First-principles data

InLaS2 [R-3m], on the lattice of LaAuS2 by r²SCAN -> mean distance to the nearest neighbour 2.584 Å, mean distance from the In site to its 2 nearest neighbours 2.511 Å